DFT results

Q: What does DFT (r2SCAN) give for Li7NpO6 (R3)?
A: The electron effective mass is 28.00 m_e.

Task: estimate the DFT (r2SCAN) result for TlBiPa2O8 (I-4).
Answer: electron effective mass 2.40 m_e

Q: What does r²SCAN+rVV10 give for La2OTe2 (Ibam)?
A: The electron effective mass is 0.39 m_e.

Q: What does r²SCAN+rVV10 give for Fr2FeS2 (Ibam)?
A: The electron effective mass is 1.10 m_e.

Q: What does r²SCAN+U give for BiFeVO5 (P-1)?
A: The electron effective mass is 4.60 m_e.

Task: estimate the r²SCAN+rVV10 result for NaTlWS4 (P21/m).
Answer: electron effective mass 1.10 m_e

Task: estimate the DFT (r2SCAN) result for Ca5Al2As6 (Pbam).
Answer: electron effective mass 0.42 m_e

Q: What does r²SCAN+rVV10 give for NaDyIn2Cl6 (R3)?
A: The electron effective mass is 0.82 m_e.

Q: What does r²SCAN+rVV10 give for Cs2NbI2Br4 (I4/mmm)?
A: The electron effective mass is 1.90 m_e.

Task: estimate the DFT (r2SCAN) result for TlMnAuS2 (Cmme).
Answer: electron effective mass 0.34 m_e

Task: estimate the DFT (r2SCAN) result for RbGa2P5O16 (Pc).
Answer: electron effective mass 0.53 m_e

Q: What does DFT (r2SCAN) give for ZnTiN2 (P3m1)?
A: The electron effective mass is 2.00 m_e.

Task: estimate the r²SCAN+rVV10 result for Tl3PaPu3S8 (R-3m).
Answer: electron effective mass 37.00 m_e

Q: What does DFT (r2SCAN) give for YP7 (P21/c)?
A: The electron effective mass is 0.87 m_e.

Task: estimate the r²SCAN+rVV10 result for Rb2RuBrCl5 (I4mm).
Answer: electron effective mass 14.00 m_e

Task: estimate the r²SCAN+rVV10 result for Si(NH2)2F2 (C2/m).
Answer: electron effective mass 0.50 m_e

Q: What does r²SCAN+rVV10 give for CsDySnI6 (P312)?
A: The electron effective mass is 2.20 m_e.

Task: estimate the r²SCAN+U result for AgMn(PO4)2 (C2/m).
Answer: electron effective mass 1.60 m_e

Task: estimate the r²SCAN+rVV10 result for strontium hydrogen selenite (P-1).
Answer: electron effective mass 5.00 m_e

Task: estimate the r²SCAN+rVV10 result for C5H4N2O5Pb (P21/c).
Answer: electron effective mass 2.30 m_e

Q: What does r²SCAN+rVV10 give for ScGa2Cl5 (C2/c)?
A: The electron effective mass is 1.80 m_e.

Q: What does r²SCAN+rVV10 give for C14H21NO2S (P1)?
A: The electron effective mass is 5.40 m_e.

Task: estimate the r²SCAN+rVV10 result for C13H12O6 (P21).
Answer: electron effective mass 20.00 m_e

Task: estimate the r²SCAN+U result for AgCuCrF6 (C2/c).
Answer: electron effective mass 43.00 m_e